{"formula": "Ge(100)-(2×1) with one SH and one H per dimer, all SH on the same side of the dimer row", "case": "reaction S-H* + ZnEt2 → S-ZnEt* + C2H6 (first ligand exchange), A = 1.28 nm² per surface cell", "xc": "r²SCAN+rVV10", "formed Zn-S bond length in the final state (FS) [angstrom]": 2.21}